Task: estimate the HSE12s result for the (001) surface of SnN2 in Pa-3 (7.6 Å film) (remark: doubtful: it includes the strain energy of another functional's geometry).
Answer: surface energy 1.7 J/m2

Task: estimate the HSE06 result for the (110) surface of V2MoPd in P4/mmm (4.3 Å film) (remark: doubtful: it includes the strain energy of another functional's geometry).
Answer: surface energy 2.1 J/m2

Q: What does r2SCAN+SOC give for a (110) slab of V2AuS4 in Imm2 (film thickness 12.3 Å) (remark: doubtful: it includes the strain energy of another functional's geometry)?
A: The surface energy is 0.9 J/m2.

Task: estimate the PET-MAD-S 1.6+D3(BJ) (machine-learned potential) result for a (100) slab of RaSr2F6 in I4/mmm (film thickness 6.3 Å).
Answer: surface energy 0.7 J/m2

Q: What does PBEsol give for a (110) slab of gadolinium pyrogermanate in C2/m (film thickness 16.6 Å)?
A: The surface energy is 0.9 J/m2.

Q: What does HSE06 give for a (001) slab of Hf2Co3Si4 in P2_1/c (film thickness 4.8 Å) (remark: doubtful: it includes the strain energy of another functional's geometry)?
A: The surface energy is 2.5 J/m2.

Q: What does HSE06 give for the (0001) surface of ScAl2Si2 in P-3m1 (12.3 Å film) (remark: doubtful: it includes the strain energy of another functional's geometry)?
A: The surface energy is 1.0 J/m2.

Q: What does SevenNet-l3i5 (machine-learned potential) give for a (110) slab of Cs2KRhF6 in Fm-3m (film thickness 12.7 Å)?
A: The surface energy is 0.3 J/m2.

Task: estimate the PBEsol result for a (010) slab of InGa3PSb3 in P1 (film thickness 6.4 Å).
Answer: surface energy 0.5 J/m2

Q: What does r2SCAN give for a (11-20) slab of CoPt2O6 in P-31m (film thickness 10.2 Å)?
A: The surface energy is 1.6 J/m2.

Task: estimate the HSE06 result for a (010) slab of strontium arsenide in Immm (film thickness 11.9 Å).
Answer: surface energy 0.4 J/m2

Task: estimate the HSE12s+SOC result for a (100) slab of LaRhNiSnSb in P4/nmm (film thickness 4.4 Å) (remark: doubtful: it includes the strain energy of another functional's geometry).
Answer: surface energy 1.0 J/m2

Q: What does PBEsol+D3(BJ) give for a (010) slab of CdHgZn3Te5 in Cm (film thickness 4.4 Å) (remark: doubtful: it includes the strain energy of another functional's geometry)?
A: The surface energy is 0.5 J/m2.

Q: What does LAK give for a (010) slab of Ge2SeTe in Cm (film thickness 4.0 Å) (remark: doubtful: it includes the strain energy of another functional's geometry)?
A: The surface energy is 0.1 J/m2.

Q: What does HSE06 give for a (110) slab of vanadium nitride in I4_1md (film thickness 6.6 Å) (remark: doubtful: it includes the strain energy of another functional's geometry)?
A: The surface energy is 3.4 J/m2.

Q: What does PBEsol give for a (11-20) slab of BaCu2In in R-3m (film thickness 9.0 Å)?
A: The surface energy is 0.9 J/m2.